[DFT (r2SCAN)] Ti2RuCu (space group P4/mmm, No. 123): ε′(633 nm) = 3.5, imaginary part of the dielectric constant at a wavelength of 633 nm = 21
[DFT (r2SCAN)] Fe2Pt (space group Fd-3m): ε′(633 nm) = 1.8, imaginary part of the dielectric constant at a wavelength of 633 nm = 23
[DFT (r2SCAN)] Sc4Ru2CuSn (space group R-3m, No. 166): ε′(633 nm) = 3.6, imaginary part of the dielectric constant at a wavelength of 633 nm = 13
[DFT (r2SCAN)] ZrFePd6 (space group P4/mmm, No. 123): ε′(633 nm) = 15, imaginary part of the dielectric constant at a wavelength of 633 nm = 33
[DFT (r2SCAN)] CaLaIn (space group P3m1, No. 156): ε′(633 nm) = -3.5, imaginary part of the dielectric constant at a wavelength of 633 nm = 18
[DFT (r2SCAN)] cobalt(II) phosphide (Co3P2) (space group P-4m2, No. 115): ε′(633 nm) = 6.9, imaginary part of the dielectric constant at a wavelength of 633 nm = 27
[r2SCAN+rVV10] La4SnGeTe2 (space group P2/m): ε′(633 nm) = 7.3, imaginary part of the dielectric constant at a wavelength of 633 nm = 8.4
[DFT (r2SCAN)] SrPtAl (space group Pbcm, No. 57): ε′(633 nm) = 4.9, imaginary part of the dielectric constant at a wavelength of 633 nm = 16
[DFT (r2SCAN)] Sr3Ga2Ge4 (space group C2/m, No. 12): ε′(633 nm) = 11, imaginary part of the dielectric constant at a wavelength of 633 nm = 10
[DFT (r2SCAN)] HfPt9Sn2 (space group P4/mmm): ε′(633 nm) = 23, imaginary part of the dielectric constant at a wavelength of 633 nm = 34
[DFT (r2SCAN)] RhCu3Al6 (space group Pnnm): ε′(633 nm) = 3.6, imaginary part of the dielectric constant at a wavelength of 633 nm = 23
[DFT (r2SCAN)] Ni2Au2Zn3 (space group C2/m): ε′(633 nm) = -4.5, imaginary part of the dielectric constant at a wavelength of 633 nm = 16